Simulation summary

Crystal	Symmetry	Case	Method	Remark	Additional thermal resistivity at 300 K [m K/kW]
rhombohedral ZnInGaO4	R3m	phosphorus on the indium site, ordered cell, q = +2, no phonon-electron scattering, n_def = 1e20 cm⁻³, isotropic average	PBEsol (partly with r²SCAN force constants) + T-matrix and Boltzmann transport	the same calculation in r2SCAN missed its lab check on dopants that give free carriers; the defect's scattering is probably a little low; the real, disordered material conducts heat much less well; probably a little high, from the phonon mesh	11